[ωB97M-V with measured sublimation enthalpies and rev-vdW-DF2's formation energy of the solid] the reaction RuCp2(g) + Al(C2H5)3(g) → RuAl(s) + 2 CpH(g) + 3 C2H4(g) + 1/2 H2(g) (remark: this method missed its lab check): reaction enthalpy at 298 K = 1.41 eV